Calculations on PtSc₃C (Imma, orthorhombic) with r2SCAN yield an absorption cross section per particle volume (C_abs/V) for a small sphere immersed in water, 400 to 700 nm of 15 μm²/μm³ and an absorption cross section per particle volume (C_abs/V) for a small sphere immersed in water, 700 to 1350 nm of 8.9 μm²/μm³. With r2SCAN, we obtain for CuNi₆Mo (P4/mmm, tetragonal) an absorption cross section per particle volume (C_abs/V) for a small sphere immersed in water, 400 to 700 nm of 9.5 μm²/μm³ and an absorption cross section per particle volume (C_abs/V) for a small sphere immersed in water, 700 to 1350 nm of 2.3 μm²/μm³. With r2SCAN, we obtain for Ga₅Pd₂Mg₄ (P2/m, monoclinic) an absorption cross section per particle volume (C_abs/V) for a small sphere immersed in water, 400 to 700 nm of 11 μm²/μm³ and an absorption cross section per particle volume (C_abs/V) for a small sphere immersed in water, 700 to 1350 nm of 1.9 μm²/μm³. With r2SCAN, we obtain for Co₄YSi₆ (I-42m, tetragonal) an absorption cross section per particle volume (C_abs/V) for a small sphere immersed in water, 400 to 700 nm of 7.7 μm²/μm³ and an absorption cross section per particle volume (C_abs/V) for a small sphere immersed in water, 700 to 1350 nm of 4.9 μm²/μm³. Calculations on GaZnHf (P6₃/mmc, hexagonal) with r2SCAN yield an absorption cross section per particle volume (C_abs/V) for a small sphere immersed in water, 400 to 700 nm of 12 μm²/μm³ and an absorption cross section per particle volume (C_abs/V) for a small sphere immersed in water, 700 to 1350 nm of 4.9 μm²/μm³. With r²SCAN+rVV10, we obtain for ScBa₅S₆ (C2/m, monoclinic) an absorption cross section per particle volume (C_abs/V) for a small sphere immersed in water, 400 to 700 nm of 0.84 μm²/μm³ and an absorption cross section per particle volume (C_abs/V) for a small sphere immersed in water, 700 to 1350 nm of 6.5 μm²/μm³. Calculations on Sn₃AlIr₂Ca₂ (Cm, monoclinic) with r2SCAN yield an absorption cross section per particle volume (C_abs/V) for a small sphere immersed in water, 400 to 700 nm of 18 μm²/μm³ and an absorption cross section per particle volume (C_abs/V) for a small sphere immersed in water, 700 to 1350 nm of 7.1 μm²/μm³. With r²SCAN+rVV10, we obtain for Y₃La₄S₈ (C2/m, monoclinic) an absorption cross section per particle volume (C_abs/V) for a small sphere immersed in water, 400 to 700 nm of 19 μm²/μm³ and an absorption cross section per particle volume (C_abs/V) for a small sphere immersed in water, 700 to 1350 nm of 32 μm²/μm³. Calculations on AgMgYCa (P4mm, tetragonal) with r2SCAN yield an absorption cross section per particle volume (C_abs/V) for a small sphere immersed in water, 400 to 700 nm of 31 μm²/μm³ and an absorption cross section per particle volume (C_abs/V) for a small sphere immersed in water, 700 to 1350 nm of 7.3 μm²/μm³. Calculations on Ga₂Ru₂Mg (P4/mbm, tetragonal) with r2SCAN yield an absorption cross section per particle volume (C_abs/V) for a small sphere immersed in water, 400 to 700 nm of 17 μm²/μm³ and an absorption cross section per particle volume (C_abs/V) for a small sphere immersed in water, 700 to 1350 nm of 3.6 μm²/μm³. With r2SCAN, we obtain for Ru5Zn2B4 (Pbam) an absorption cross section per particle volume (C_abs/V) for a small sphere immersed in water, 400 to 700 nm of 11 μm²/μm³ and an absorption cross section per particle volume (C_abs/V) for a small sphere immersed in water, 700 to 1350 nm of 4.1 μm²/μm³. With r2SCAN, we obtain for SnNi₂Mg₃ (Fd-3m, cubic) an absorption cross section per particle volume (C_abs/V) for a small sphere immersed in water, 400 to 700 nm of 15 μm²/μm³ and an absorption cross section per particle volume (C_abs/V) for a small sphere immersed in water, 700 to 1350 nm of 3.6 μm²/μm³. With r2SCAN, we obtain for CaPtZn2Ge (Imm2) an absorption cross section per particle volume (C_abs/V) for a small sphere immersed in water, 400 to 700 nm of 28 μm²/μm³ and an absorption cross section per particle volume (C_abs/V) for a small sphere immersed in water, 700 to 1350 nm of 5.7 μm²/μm³. With r2SCAN, we obtain for Zn₆AgPd₅ (Cmmm, orthorhombic) an absorption cross section per particle volume (C_abs/V) for a small sphere immersed in water, 400 to 700 nm of 28 μm²/μm³ and an absorption cross section per particle volume (C_abs/V) for a small sphere immersed in water, 700 to 1350 nm of 4.2 μm²/μm³. Calculations on titanium monosilicide (Cmcm, orthorhombic) with r2SCAN yield an absorption cross section per particle volume (C_abs/V) for a small sphere immersed in water, 400 to 700 nm of 15 μm²/μm³ and an absorption cross section per particle volume (C_abs/V) for a small sphere immersed in water, 700 to 1350 nm of 5.5 μm²/μm³. Calculations on Al₂Rh₄MgY (P4/mmm, tetragonal) with r2SCAN yield an absorption cross section per particle volume (C_abs/V) for a small sphere immersed in water, 400 to 700 nm of 17 μm²/μm³ and an absorption cross section per particle volume (C_abs/V) for a small sphere immersed in water, 700 to 1350 nm of 5.3 μm²/μm³. With r2SCAN, we obtain for GaCuRh₂ (Fm-3m, cubic) an absorption cross section per particle volume (C_abs/V) for a small sphere immersed in water, 400 to 700 nm of 17 μm²/μm³ and an absorption cross section per particle volume (C_abs/V) for a small sphere immersed in water, 700 to 1350 nm of 6.5 μm²/μm³. With r2SCAN, we obtain for Y2Pd3PtIn2 (P3m1) an absorption cross section per particle volume (C_abs/V) for a small sphere immersed in water, 400 to 700 nm of 26 μm²/μm³ and an absorption cross section per particle volume (C_abs/V) for a small sphere immersed in water, 700 to 1350 nm of 5.5 μm²/μm³. Calculations on Fe₄MnMo (F-43m, cubic) with r2SCAN yield an absorption cross section per particle volume (C_abs/V) for a small sphere immersed in water, 400 to 700 nm of 10 μm²/μm³ and an absorption cross section per particle volume (C_abs/V) for a small sphere immersed in water, 700 to 1350 nm of 3.3 μm²/μm³. Calculations on Zn₂Mg₂BaGe₂ (R-3m, rhombohedral) with r2SCAN yield an absorption cross section per particle volume (C_abs/V) for a small sphere immersed in water, 400 to 700 nm of 9.2 μm²/μm³ and an absorption cross section per particle volume (C_abs/V) for a small sphere immersed in water, 700 to 1350 nm of 3.7 μm²/μm³. With r2SCAN, we obtain for InPt₄Sc₅ (P4/mmm, tetragonal) an absorption cross section per particle volume (C_abs/V) for a small sphere immersed in water, 400 to 700 nm of 26 μm²/μm³ and an absorption cross section per particle volume (C_abs/V) for a small sphere immersed in water, 700 to 1350 nm of 7.1 μm²/μm³. Calculations on GaZr₂C (R3m, rhombohedral) with r2SCAN yield an absorption cross section per particle volume (C_abs/V) for a small sphere immersed in water, 400 to 700 nm of 14 μm²/μm³ and an absorption cross section per particle volume (C_abs/V) for a small sphere immersed in water, 700 to 1350 nm of 7.0 μm²/μm³. With r2SCAN, we obtain for AuCu₂Y₆ (Immm, orthorhombic) an absorption cross section per particle volume (C_abs/V) for a small sphere immersed in water, 400 to 700 nm of 24 μm²/μm³ and an absorption cross section per particle volume (C_abs/V) for a small sphere immersed in water, 700 to 1350 nm of 5.2 μm²/μm³. With r2SCAN, we obtain for Pt6Cu5Sn (Cmmm) an absorption cross section per particle volume (C_abs/V) for a small sphere immersed in water, 400 to 700 nm of 16 μm²/μm³ and an absorption cross section per particle volume (C_abs/V) for a small sphere immersed in water, 700 to 1350 nm of 5.4 μm²/μm³.